Simulation summary

| crystal | space group | system | method | remark | result |
|---|---|---|---|---|---|
| amorphous In-Zn-O with In:Zn = 1:2 | - | Zn atom (bonded to 4 O at 1.96 to 2.06 Å), quenched, defect-free, sample ID 3 | r²SCAN with semicore states | such values missed their lab check; a learned potential made the glass; the sign means little, as η is near 1 | C_Q (e²qQ/h) of ⁶⁷Zn 12.1 MHz |
| Mo3Al | Pm-3n | Ar trapped at a vacancy of Mo, Ar next to 6 Mo and 4 Al, including the vacancy's formation, Ar taken from Ar gas, removed Mo referred to the pure element | DFT (r2SCAN) | not checked against measurements | energy of solution ΔE_sol (ZPE not included) 9.43 eV; ZPE-corrected solution energy 9.47 eV |
| 6-atom Ni cluster on CH3-terminated Si(111), with one CH3 per top-layer Si atom | - | minimum-energy configuration found, non-reacted with the surface | r²SCAN+rVV10 | this method missed its lab check; may include a change of the surface itself; an atom lies within the surface; the lowest form lies wholly beneath the top layer; a much lower form may have been missed; a larger cell may hold a lower, longer shape; the flat form isn't level | E_f/atom, referenced to the bulk metal 0.49 eV; mean adsorption energy per atom relative to free atoms (positive = exothermic) 4.36 eV; reaction energy for dissociation into adsorbed fragments of 3 and 3 atoms 1.00 eV |
| the product complex of the gas-phase ligand exchange RuH2Cl2 + AlH3 → RuH3Cl + AlH2Cl | - | triplet | PW6B95-D3(BJ)//ωB97X-D3(BJ) | not checked against measurements | enthalpy relative to the separated reactants at 298 K -179.9 kJ/mol |
| single V atom on free-standing monolayer 1H-TaS2 with one S of the top layer substituted by O | - | at the first-order saddle point of the penetration path | rev-vdW-DF2 | - | z coordinate relative to the sheet's mid-plane -0.17 Å; atoms-in-molecules (AIM) charge on V 1.16 e; m_Hirshfeld(V) 0.00 μB; total spin moment M_tot 0.0 μB; closest V–O distance 1.90 Å; closest V–S distance 2.26 Å |
| Fe | Im-3m | sheared along [11-1] on (123), cell otherwise free to relax | DFT (r2SCAN) | the same calculation in PBEsol missed its lab check; functionals differ widely for this metal | theoretical shear strength at the first true-stress peak 7.60 GPa |
| NbAl3 | I4/mmm | D022 structure, under a constant hydrostatic pressure of 4 GPa, in tension along [001], other stresses relaxed, stress and strain counted from the hydrostatic state | RPBE | past the first instability in r2SCAN | true stress at 32.5% elongation 31.4 GPa |
| Nb5B6 | Cmmm | upper face (011), I parallel to the (011) plane and ⊥ [100], single grain, diffuse surfaces (p = 0), lattice parameters with a less than b | r²SCAN + a Boltzmann size-effect model | not checked against measurements; its bulk resistivity comes from a calculation that missed its lab check | electrical resistivity at T = 295 K for a square cross-section interconnect line with 5 nm width 33.5 μΩ·cm; electrical resistivity at T = 295 K for a square cross-section interconnect line with 10 nm width 22.8 μΩ·cm; electrical resistivity at T = 295 K for a square cross-section interconnect line with 20 nm width 17.3 μΩ·cm |
| wurtzite-phase Al0.67Sc0.33N (0001) layer between two grounded Ti-terminated TiN (111) contacts | - | N = 8 cation planes, zigzag-chain ordered alloy, rock-salt TiN electrodes strained to the film, abrupt, single domain, Pt monolayer in place of the first-plane electrode metal at the top interface, polarization pointing away from the bottom interface | r²SCAN+rVV10 | not checked against measurements | mean cation–anion relative polar displacement along the plane normal in the bulk 0.50 Å |
| a bilayer of SnSSe (Se-Sn-S from the bottom) on ZrS2 in AbC CbA stacking | - | sites lettered from the bottom, anions in capitals, strained to a common lattice | optB86b-vdW | not checked against measurements; sensitive to the choice of valence shells | E − E(AbC AcB) 73.57 meV per unit cell; d_int (distance between the layers' facing atomic planes) 3.563 Å |
| abstraction reaction Al(CH3)3 + O → Al(CH2)(CH3)2 + OH in the gas phase | - | - | ωB97M-V//ωB97X-D3(BJ) | - | Eckart κ(T) for the highest transition state at T = 100 °C 1; Eckart κ(T) for the highest transition state at T = 200 °C 1; Eckart κ(T) for the highest transition state at T = 300 °C 1; Eckart κ(T) for the highest transition state at T = 400 °C 1 |
| m-HfO2 | - | Hg on the Hf site (Hg_Hf), charge -3, spin 1/2, about C1 symmetry, nucleus: O with 3 Hf at 2.09 to 2.14 Å, 2.59 Å from the atom with the most spin | r²SCAN on HSE06 geometries | this charge is never the stable one | ¹⁷O nuclear quadrupole coupling e²Qq/h 1.65 MHz; net spin within the atom's Voronoi cell 0.050 electrons |
| α-cristobalite SiO2(101) with 2.4 OSiMe3 and 2.4 OH per nm² | - | band of the rock of CH3 bonded to Si (mixed with the antisymmetric Si-C stretch of CH3 bonded to Si; the 3rd highest in wavenumber of 3 such; 2 modes per cell) at the reacting site after the step O-H* + SiMe3(NMe2) → O-SiMe3* + HNMe2, 1.6 nm² cell | rev-vdW-DF2 | such values missed their lab check in r2SCAN+rVV10; one of several forms of this termination; the product may have lower forms; less sure, as it couples to atoms that were held | intensity-weighted mean harmonic frequency 668 1/cm |
| COOH* → CO2* + H* on Al/Cu-terminated η2-CuAl(001) (axes b < c < a) | - | - | harmonic transition-state theory on optB88-vdW//rev-vdW-DF2 | the same calculation in rev-vdW-DF2 missed its lab check on barriers | log10 of the rate constant of the forward reaction in s⁻¹ at 200 °C 3.8; log10 of the rate constant of the forward reaction in s⁻¹ at 300 °C 5.4; log10 of the rate constant of the forward reaction in s⁻¹ at 400 °C 6.4; lg(k_rev/s⁻¹) at 300 °C, site-normalised, unit coverages -1.2 |
| Nb interstitial in hydrogenated amorphous silicon nitride (a-SiN:H, 20 at.% H) | - | mean of per-cell minimum-energy sites | HSE06 on r²SCAN geometries | not checked against measurements; the glass is a bond-switching model | (1+/2+) double donor level above the valence band 1.58 eV; (0/1+) donor level above the valence band 2.59 eV |
| aqueous [La(C6H4O2)(OH)(H2O)4] | - | distorted pentagonal bipyramidal, singlet, ligand bound by 2 phenolic O; ligand, in any protonation state: catecholate | ωB97M-V/SMD//B3LYP-D4 with no outer waters | - | lowest Wiberg bond order from La to the ligand's phenolic O 0.39; highest Wiberg bond order from La to the ligand's phenolic O 0.40; La–hydroxido Wiberg BO 0.72; minimum lanthanum–water Wiberg bond index 0.19; maximum La–OH₂ Wiberg bond index 0.22 |
| AbBcBbA BcCaCcB-stacked bilayer WSi2N4 with parallel layer orientation | - | under 2 GPa of vertical compressive stress, atomic planes lettered upward, capitals mark anions | rev-vdW-DF2 with spin-orbit coupling | not checked against measurements | site-averaged interlayer electrostatic potential difference φ_upper − φ_lower 199.8 mV |
| atomic Cl on Co/Si-terminated CoSi(100) precovered with 1.9 cyclopentadienyl (Cp) groups per nm² | - | in-plane cell area 1.56 nm² | rev-vdW-DF2 | this method missed its lab check on clean surfaces | ΔE_ads (negative for stable adsorption) -3.52 eV |
| WC | P-6m2 | free-standing (0001) slab, 1.28 nm thick,, 9 atomic layers, W-terminated on both sides, ordered F adlayer of 6.8 atoms/nm² on the top surface, T = 300 K, transport along [1-100] | DFT (r2SCAN) | not checked against measurements | ballistic conductance per unit width 5.62 G₀/nm; conductance per unit cross-section in the ballistic limit 0.341 ×10¹⁵ S/m²; area-normalized ballistic conductance relative to bulk 1.29; conductivity ratio σ/σ_bulk assuming equal, constant relaxation times 1.14; G_bal/G_bal,clean along the same crystal direction 0.866 |
| the gas-phase protolysis Ta(CH3)3Cl2 + HI → Ta(CH3)2Cl2I + CH4 | - | - | PBE0-D3(BJ)//ωB97X-D3(BJ) | the same calculation in ωB97M-V missed its lab check on transition metals' reaction enthalpies | 298 K reaction enthalpy -141.6 kJ/mol |
| MoSi2 | I4/mmm | interstitial F, most stable site, F taken from F2 gas | RPBE on rescaled r²SCAN geometries | not checked against measurements | energy of solution ΔE_sol (ZPE not included) 2.76 eV; impurity solution energy after r2SCAN zero-point correction 2.80 eV |
| reaction MoH2(NH3)Cp2* → MoH(NH3)Cp2* + H* on Mo/N-terminated β-Mo2N(001) | - | - | rev-vdW-DF2 | this method puts whole depositions too far uphill; an adsorbate's ring lies on the surface, and has nearly left its metal | Δ_rE for separately adsorbed species 0.10 eV |
| the gas-phase protolysis Rh(C2H4)2(acac) + PH3 → Rh(C2H4)2(PH2) + Hacac | - | Hacac: acetylacetone (enol), acac: acetylacetonate | PW6B95-D3(BJ)//ωB97X-D3(BJ) | the same calculation in ωB97M-V missed its lab check on transition metals' reaction enthalpies | 298 K reaction enthalpy 74.6 kJ/mol |
| isolated In atom on suspended single-layer h-BN containing a V_B, strained 4% biaxially in tension | - | - | r²SCAN+rVV10 | this method missed its lab check | E_bind at the most favourable binding site, free-atom reference, positive when bound 6.46 eV; transition-state energy for penetration relative to the free atom -6.20 eV; adsorption energy at the most stable site relative to bulk In, negative if more stable than the bulk -3.82 eV; ΔE_TS for passing through the sheet (ref. bulk In) -3.56 eV; most favorable site energy, adatom on the perfect sheet as reference -6.11 eV; energy change from an adatom on the pristine sheet to the transition state for crossing the sheet -5.85 eV |
| O vacancy near the HfO2/SiO2/Si0.75Ge0.25(001) interface (Si0.75Ge0.25 strained to Si) | - | in a-SiO2, 1.3 Å from Si0.75Ge0.25/SiO2 interface 1 at the top Si0.75Ge0.25(001) surface | DFT (r2SCAN) | one site in one model; one charge is only metastable; the same calculation in HSE06 missed its lab check | defect transition level (+2/+1) above E_V of Si0.75Ge0.25 -0.09 eV; defect transition level (+2/0) above E_V of Si0.75Ge0.25 -0.75 eV; defect transition level (+1/0) above E_V of Si0.75Ge0.25 -1.42 eV |
| Cl/InAs(110) (single adatom, bare surface) | - | - | transition-state theory on PBEsol with r²SCAN+rVV10's prefactor | the same calculation in r2SCAN+rVV10 missed its lab check on barriers | single-path hopping rate in the second most favourable direction at 25 °C 0.15 s⁻¹; single-path hopping rate in the second most favourable direction at 100 °C 73 s⁻¹; single-path hopping rate in the second most favourable direction at 250 °C 83000 s⁻¹; single-path hopping rate in the second most favourable direction at 400 °C 4.1e+06 s⁻¹ |
| the gas-phase protolysis SiF4 + (CH3)2NNH2 → SiF3NHN(CH3)2 + HF | - | - | CCSD(T)//ωB97X-D3(BJ) | - | 298 K reaction enthalpy 67.8 kJ/mol |
| bare GaN(10-10) | - | surface Ga atom (bonded to 3 N, and to As of the adsorbate; 0.1 Å below the adsorbate-free surface's top heavy atom) beside intact adsorbed AsH3, coverage 1.01 per nm² | HSE06 ΔSCF on r²SCAN+rVV10 geometries | its lab check passed, but had no case like this | E_B(Ga 2p3/2) − E_B(substrate Ga 2p3/2) 0.46 eV |
| the first intermediate in the aqueous cleavage of the Ge-O bond of Ge(OH)3-OGe(OH)3 (a cluster model of GeO2) by HF2⁻ | - | 4 further explicit waters, etchant at 1 mol/L, associative path; at this point: adduct | ωB97M-V/SMD//B3LYP-D4 | - | Ge-O Wiberg bond order (bond to the leaving group) 0.53; net atomic charge of the germanium centre from intrinsic atomic orbitals 1.75 e; IAO partial charge of the leaving oxygen atom -0.93 e; Wiberg bond order of the new Ge–F bond 0.47 |
| H/Cu(111) at a coverage of 1.5 atoms/nm² | - | recoil ejection of Cu from the surface, outward normal kick, Cu site with 9 Cu-Cu and 1 Cu-H bonds to the surface, 0.96 Å down from the uppermost atom, 0.66 nm² surface cell at 0 K | PBEsol on r²SCAN geometries | the same calculation in r2SCAN missed its lab check on differences between elements' cohesive energies | energy cost of removing a neutral copper atom with all atomic positions fixed 5.09 eV |
| am-Ga2O3 | - | Ga atom (bonded to 4 O; 3.12 Å from the defect) at an O vacancy (charge +2; the missing O was bonded to 3 Ga; nearest metals Ga at 2.1 Å, Ga at 2.2 Å, Ga at 3.0 Å, Ga at 3.1 Å and Ga at 3.3 Å) | HSE06 on r²SCAN geometries | such values missed their lab check; a learned potential made the glass | ⁷¹Ga quadrupole coupling C_Q (eQV_zz/h) -17.3 MHz |
| gaseous RuCl2Br2 | - | name: dibromodichlororuthenium | binary-encounter-Bethe (BEB) theory on G0W0 levels//ωB97X-D3(BJ) | not checked against measurements | total EI cross section (10 eV) 0.0959 Å²; total EI cross section (12 eV) 0.851 Å²; total EI cross section (15 eV) 3.79 Å²; total EI cross section (20 eV) 8.96 Å²; total EI cross section (30 eV) 15.3 Å²; total EI cross section (50 eV) 19.9 Å² |